[PBE] CsLuTi2O6 (space group P4/mmm), on the lattice of CsNdTi2O6 (remark: doubtful): theoretical E_gap = 1.5 eV